DFT results

With r2SCAN meta-GGA, we obtain for TiGeO$_4$ (space group F$\bar{4}$3m, no. 216) (at 4.5 GPa) (remark: without LO-TO splitting) a highest optical phonon frequency at Γ of 1105 cm-1.
Calculations on antiperovskite Sc3AlC (space group Pm-3m) (on the lattice of Sc3GaC) with PET-MAD-S 1.6 (machine-learned potential) (remark: without LO-TO splitting) yield a highest optical phonon frequency at Γ of 519 cm-1.
With r2SCAN meta-GGA, we obtain for CsCl-type ScIr (remark: without LO-TO splitting) a highest optical phonon frequency at Γ of 214 cm-1.
With DFT (PBEsol), we obtain for a freestanding sheet of ordered Sn$_{0.5}$Ge$_{0.5}$Se (remark: without LO-TO splitting) a highest optical phonon frequency at Γ of 224 cm-1.
Calculations on ordered Sc$_{0.5}$Al$_{0.5}$N (space group R$\bar{3}$m, no. 166) (+3% [11$\bar{2}$0] uniaxial strain, lateral dimensions fixed) with PET-OMat-S (machine-learned potential) (remark: without LO-TO splitting) yield a highest optical phonon frequency at Γ of 645 cm-1.
With MACE-MPA-0 (machine-learned potential), we obtain for Mg$_5$Hg$_2$O$_7$ (space group R$\bar{3}$m, no. 166) (remark: without LO-TO splitting) a highest optical phonon frequency at Γ of 551 cm-1.
Calculations on ordered Sr$_{0.5}$Ca$_{0.5}$O (space group Pnma, no. 62) with PET-OMat-S (machine-learned potential) (remark: without LO-TO splitting) yield a highest optical phonon frequency at Γ of 549 cm-1.
Calculations on SnP (space group I4mm, no. 107) (biaxially strained by -3% in the (001) plane, cell otherwise fixed) with PET-MAD-S 1.6 (machine-learned potential) (remark: without LO-TO splitting) yield a highest optical phonon frequency at Γ of 285 cm-1.